We ran HSE06 ΔSCF on r2SCAN geometries on a scandium–scandium defect pair (Sc_Hf–Sc_Hf) in ordered Hf0.5Zr0.5O2 in #7 (polar orthorhombic phase, Hf and Zr in alternate (001) planes, charge 0, atom: Sc with 7 O at 2.02 to 2.26 Å, part of the defect) (remark: such values missed their lab check, which had only other elements) and found that its core-level Sc 2p binding-energy shift (relative to Sc on Hf's site at charge -1) is -0.01 eV.